DFT results

a-SiO2 with 4.1 OH/nm², etch step (*O)SiF3 + HF(g) + H2O(g) → *OH + H2O(g) + SiF4(g) (HF breaking the last Si-O back bond, with H2O as the proton's relay; once the site has reacted with 2 HF), bonded neighbors of one Si in the initial state: F (1.57 Å), F (1.57 Å), F (1.57 Å), O (1.59 Å), lateral cell area 1.45 nm² | ωB97M-V//r2SCAN+rVV10 (remark: r2SCAN+rVV10 missed its lab check on barriers; one patch of a glass that a learned potential made; one site of one small amorphous model; the surface is metastable, as it has a lower form) | activation barrier (from the adsorbed state) 0.58 eV | transition-state energy (relative to the separated reactants) -0.76 eV | reverse barrier (from the adsorbed products) 0.22 eV